DFT-r2SCAN gives a neutral vacant Te site (Va_Te) in Ag2TeS3 in No. 9 (in the tellurium-rich limit) (remark: ends as S on Te's site beside a vacancy of S) a formation energy of 1.00 eV. r²SCAN+rVV10 with HSE06 band edges gives O vacancy in C20H14O2 in P-1 a zero phonon line (electron capture at charge +1) of 2.39 eV, a relaxation energy (electron capture at charge +1) of 0.15 eV, a mean phonon energy (electron capture at charge +1) of 86 meV, a classical barrier to nonradiative capture (electron capture at charge +1) of 8.04 eV, an emission peak if radiative (electron capture at charge +1) of 2.23 eV and an emission width at 300 K (electron capture at charge +1) of 0.28 eV. DFT-HSE06 gives the Ca4SiN4(10-1) surface in No. 14 (terminated by Ca over Ca and 2 N, from the bulk band edges) an ionization energy of 3.01 eV. r²SCAN with HSE06 band edges predicts that Be on the B site (Be_B) in AgBS2 in No. 161 (under the most favorable growth conditions for the defect) (remark: further charges may be stable) has a formation energy with Fermi level in mid gap of 0.66 eV. DFT-HSE06 gives the SrMnSbF(101) surface in No. 129 (terminated by Sr over MnF, from the bulk band edges) an electron affinity of 1.66 eV. r²SCAN with HSE06 band edges gives Li on the Sr site (Li_Sr) in Sr4RhTaO8 in No. 65 (4j site at (0, 0.15, 0.5), most favorable growth conditions for the defect) (remark: further charges may be stable) a formation energy with Fermi level at valence band top (charge 0) of 1.33 eV and a formation energy with Fermi level at valence band top (charge -1) of 2.02 eV. r²SCAN+rVV10 gives the LaCuSb2(101) surface in No. 129 (terminated by Sb over CuSb) a tensile surface stress averaged over directions of 0.9 N/m. r²SCAN with HSE06 band edges predicts that interstitial H (H_i) in Y2Mo3O12 in No. 113 (under the most favorable growth conditions for the defect) (remark: further charges may be stable) has a formation energy with Fermi level at valence band top (charge +1) of -2.38 eV, a formation energy with Fermi level at valence band top (charge 0) of 0.93 eV and a formation energy with Fermi level at valence band top (charge -1) of 6.48 eV. r²SCAN+rVV10 with HSE06 band edges gives Li on the Mg site (Li_Mg) in Mg4Te3S in No. 31 (4b position, fractional coordinates 0.23, 0.68, 0.0, optimal growth conditions for forming the defect) (remark: further charges may be stable) a formation energy with Fermi level at valence band top (charge 0) of 0.97 eV and a formation energy with Fermi level at valence band top (charge -1) of 1.91 eV. DFT-HSE06 gives Sb on Ga's site in Ga8SbAs7 in F-43m (site 16e at 0.62 0.62 0.62) (remark: further charges may be stable) a zero phonon line (hole capture at charge +1) of 0.51 eV, a relaxation energy (hole capture at charge +1) of 0.19 eV, a mean phonon energy (hole capture at charge +1) of 22 meV, a lower bound on the Huang Rhys factor (hole capture at charge +1) of 8.6, a classical barrier to nonradiative capture (hole capture at charge +1) of 0.14 eV and an emission peak if radiative (hole capture at charge +1) of 0.32 eV. r²SCAN+rVV10 gives the (101) surface of Cu2ZnGeTe4 in I-4 (ending in Cu over Te, Cu, Te and Ge) a work function of 4.05 eV. RPA+ on HSE06's orbitals predicts that interstitial Mn (Mn_i) diffusion in TiO2 (rutile, q=+3, unpaired electrons: 4) (remark: this method missed its lab check) has a migration barrier (along [0 0 1]) of 0.57 eV. r²SCAN with HSE06 band edges gives O vacancy in Zn2SnO4 in P4122 (site 8d at 0.01 0.26 0.76) (remark: further charges may be stable) a zero phonon line (hole capture at charge +1) of 2.26 eV, a relaxation energy (hole capture at charge +1) of 1.11 eV, a mean phonon energy (hole capture at charge +1) of 42 meV, a lower bound on the Huang Rhys factor (hole capture at charge +1) of 26.4, a classical barrier to nonradiative capture (hole capture at charge +1) of 0.29 eV and an emission peak if radiative (hole capture at charge +1) of 1.14 eV. DFT-HSE06 predicts that the Mg3P2(211) surface in No. 206 (terminated by a half-occupied layer of Mg2P2 over MgP, from the bulk band edges) has an ionization energy of 5.85 eV. r²SCAN+rVV10 with HSE06 band edges gives interstitial Mg in MgZnSe2 in Pna21 (in the growth that favours it most) (remark: further charges may be stable) a formation energy with Fermi level at valence band top (charge +2) of -1.55 eV. r²SCAN with HSE06 band edges gives C on O's site in Li4GeO4 in Cmcm (site 8g at 0.2 0.54 0.25, in the growth that favours it most) (remark: further charges may be stable) a formation energy with Fermi level at valence band top (charge +2) of -0.38 eV, a formation energy with Fermi level at valence band top (charge +1) of 2.09 eV, a formation energy with Fermi level at valence band top (charge 0) of 4.51 eV and a formation energy with Fermi level at valence band top (charge -1) of 8.66 eV.